First-principles data

HSE gives an O vacancy near the interface of SiO2 on Si0.75Ge0.25(001) strained to Si (at a depth of 0.7 Å in amorphous SiO2 from interface 2, 2-fold coordinated by Si) (remark: one site in one model; one charge is only metastable; this method missed its lab check) a (+2/0) charge transition level above the VBM of amorphous SiO2 of 3.35 eV, a conduction band minimum of amorphous SiO2 minus the (+2/0) charge transition level of 4.12 eV, a (+1/0) charge transition level above the VBM of Si0.75Ge0.25 of -1.74 eV, a depth of the (+1/0) level below the Si0.75Ge0.25 conduction band minimum of 2.66 eV, a (+1/0) charge transition level above the VBM of amorphous SiO2 of 2.60 eV and a conduction band minimum of amorphous SiO2 minus the (+1/0) charge transition level of 4.87 eV.
HSE predicts that Si in place of C close to the boundary between the SiO2 film and the 4H-SiC(11-20) substrate (4-fold Si-coordinated site in 4H-SiC, 3.7 Å away from interface 2) (remark: one site in one model; includes a wider rearrangement of the stack; not converged with the cell's size; its depth differs with its charge; this method missed its lab check) has a (+3/+2) charge transition level above the VBM of amorphous SiO2 of 2.97 eV, a conduction band minimum of amorphous SiO2 minus the (+3/+2) charge transition level of 4.50 eV, a +2/0 trap level above the valence band edge of 4H-SiC of 1.57 eV, a +2/0 transition level below the CBM of 4H-SiC of 1.56 eV, a (+2/0) charge transition level above the VBM of amorphous SiO2 of 3.70 eV and a conduction band minimum of amorphous SiO2 minus the (+2/0) charge transition level of 3.78 eV.